non-spin-polarized r2SCAN+rVV10//rev-vdW-DF2 gives the reaction HfH(NH2)(Cp)* → HfH(Cp)* + NH2* on HfN(100) (remark: the same calculation in rev-vdW-DF2 missed its lab check; these minima needn't be the lowest) a ΔE‡_fwd relative to the local minimum adjoining the TS on the reactant side of 1.296 eV and a reverse barrier from the local minimum just after the transition state of 0.397 eV. r2SCAN+rVV10 predicts that the band of the bend of OH bonded to two Zn (the lower in wavenumber of 2 such; one mode per cell) at the reacting site before the step O-SiH3* + H2O → O-SiH2(OH)* + H2 (earlier: SiH3(NiPr2) binds at O-H and loses NiPr2 as HNiPr2) on amorphous InGaZnO<sub>4</sub> surface with 6.9 OH groups per nm² (supercell cross-section 1.2 nm²) (remark: such values missed their lab check in r2SCAN+rVV10; one small patch, and a learned potential made the glass) has a harmonic wavenumber of 680 cm^-1 and a harmonic frequency of the deuterated isotopologue (D replacing H) of 500 cm^-1. r2SCAN on HSE06 geometries predicts that Si on Al's site next to a vacancy of Al in α-Al2O3 in R-3c (charge -1, spin 1/2, about C1 symmetry, nucleus: Si with 6 O at 1.75 to 1.88 Å, part of the defect, 7.92 Å from the atom with the most spin) has a Voronoi spin population of the atom of 0.000 electrons. DD-r2SCAN predicts that the Li interstitial neighboring Sn at the Si position in α-quartz silicon(IV) oxide in P3<sub>2</sub>21 (ground-state configuration in each charge state) (remark: not checked against measurements) has a relaxation volume for q = +1, E<sub>F</sub> at the VBM of 16.6 Å3, a relaxation volume in charge state +1 with the Fermi level at the conduction band minimum of 37.3 Å3, a slope of defect formation energy vs. (001) biaxial tensile strain, charge state +1, Fermi level at VBM of -88 meV/%, a lowest slope of formation energy vs. tensile strain among defect orientations, uniaxial stress along [100], charge +1, Fermi level at the valence band maximum of -63 meV/% and a maximum strain derivative of the defect formation energy over orientations, uniaxial tension along [100], charge state +1, Fermi level at the VBM of 13 meV/%. harmonic transition-state theory on optB88-vdW//rev-vdW-DF2 gives O<sub>2</sub>* → 2 O* on Ru(0001) with 1.3 nm⁻² of preadsorbed hexafluoroacetylacetonate (1.59 nm² cell, hfac: hexafluoroacetylacetonate) (remark: the same calculation in rev-vdW-DF2 missed its lab check on clean surfaces' barriers; an adsorbed state may be short-lived; it may split as it lands; no saddle was found on the path) a log10 of the rate constant of the forward reaction in s⁻¹ at 200 °C of 12.9, a log10 of the rate constant of the forward reaction in s⁻¹ at 300 °C of 13.0 and a log10 of the rate constant of the forward reaction in s⁻¹ at 400 °C of 13.1. HSE06 ΔSCF gives an O atom (bonded to 2 Si at 1.62 to 1.70 Å with an angle of 133°; 1.6 Å from the defect's centre; 0.1 Å into the Si from the interface) at a Si dangling bond (backed by two Si and one O) (charge +1; 0.9 Å into the Si from the interface) in a stack of HfO2 on Si(001) (remark: atoms' shifts narrowly missed their lab check; one small model of the interface; includes this model's interface dipole) an O 1s XPS peak shift toward higher binding energy from the average position inside the amorphous HfO<sub>2</sub> before the defect is introduced of 1.66 eV. optB88-vdW on rev-vdW-DF2 geometries gives an ordered monolayer of the carboxylic acid C13H23F3O2 (R-COOH → RCOO* + ½ H2, R = 12,12,12-trifluorododecyl) on clean Pt(111) single-crystal surface (remark: not checked against measurements; a small difference, which magnifies errors) a ΔE<sub>rxn</sub> per additional molecule for a coverage change from 3.75 to 4.28 nm⁻² (exothermic if negative) of -1.6 eV and a ΔE<sub>rxn</sub> per additional molecule for a coverage change from 4.28 to 5.00 nm⁻² (exothermic if negative) of -1.5 eV. rev-vdW-DF2 predicts that adsorbed cyclo[C(CH<sub>3</sub>)(SiI)CHCHCHCH] → adsorbed methylcyclopentadienyl + adsorbed SiI on HfSi(210), Si-terminated, axes b < c < a (remark: this method missed its lab check) has an energy barrier for the surface reaction from the adsorbed initial state of 0.57 eV.